compound  symmetry  system  theory  remark  result
monoclinic ordered Zr0.25Hf0.75O2  P2/m  fixed ZrTi3O8 cell  vdW-DF-cx  doubtful  hole mass (harmonic mean over directions) 3.089 m_e
monoclinic tantalum titanium carbide (Ta3Ti2C5)  C2/m  uniaxial [010] strain of -0.75%  PBEsol  -  density of states within about 0.2 eV of the Fermi level 0.299 states/eV per atom; energy relative to the unstrained cell 1.470 meV/atom; uniaxial stress, positive in tension -5.333 GPa
trigonal ordered Mg0.25Cd0.5Zn0.25Te  P3m1  -  PBEsol  -  calculated smallest direct gap 0.959 eV
tetragonal Zn3SiO5  P4/nmm  -  PBE  doubtful  hole mass (harmonic mean over directions) 1.469 m_e
rhombohedral scandium strontium tin oxide (Sc2SrSnO6)  R3  -  MACE-MPA-0 (machine-learned potential)  -  volume 13.4 Å³ per atom
monoclinic zirconium titanium niobium nitride (Zr2Ti2NbN5)  C2/m  (001) biaxial strain, ε = -2%  r²SCAN  -  density of states within about 0.2 eV of the Fermi level 0.371 states/eV per atom; energy relative to the unstrained cell 15.15 meV/atom; mean in-plane stress, positive in tension -11.26 GPa
monoclinic potassium copper cobalt oxide (K8Cu3Co2O10)  Cm  -  PBE+U  -  lattice constant a 10.02 Å; lattice constant b 14.43 Å; lattice constant c 6.156 Å; β of the conventional cell 114.4 °
monoclinic ordered Sc0.125Al0.875N  Cm  under +3% shear between [100] and [001]  PET-OMat-S (machine-learned potential)  -  energy relative to the unstrained cell 3.137 meV/atom; shear stress 3.060 GPa
monoclinic ordered In0.75Ga0.25P0.5As0.5  Cm  uniaxial [010] strain of -1%  r²SCAN  -  calculated smallest direct gap 0.609 eV
In3GaSe3S  -  sheet, +0.75% biaxial strain in its plane  PBEsol  -  ionization potential 5.99 eV
tetragonal InGeSbTe4  I-4m2  at 4 GPa  PBEsol  -  volume 27.9 Å³ per atom
tetragonal lithium bismuth tin oxide (LiBiSn2O6)  P4/mmm  -  PBE  doubtful  volume 13.5 Å³ per atom
rhombohedral KInPI  R3m  -  PBEsol  -  density 4.308 g/cm³; mean distance to the nearest neighbour 2.965 Å; lattice constant a 4.168 Å; lattice constant c 23.97 Å; mean distance from the K site to its 6 nearest neighbours 3.364 Å
rhombohedral molybdenum cobalt silicide (MoCoSi4)  R-3m  -  vdW-DF-cx  doubtful: it includes the strain energy of another functional's geometry  formation energy -0.25 eV per atom
rhombohedral strontium lanthanum ruthenium oxide (Sr2LaRuO6)  R-3  +3% biaxial strain in (11-20), no Poisson relaxation  PBE  -  largest spin moment on one atom 1.587 μB; energy relative to the unstrained cell 19.83 meV/atom; mean in-plane stress, positive in tension 6.682 GPa
Fe2Co5Pt3  P3m1  -  PBEsol  -  density of states within about 0.2 eV of the Fermi level 1.154 states/eV per atom; spin polarisation near the Fermi level -56.16 %; largest spin moment on one atom 2.522 μB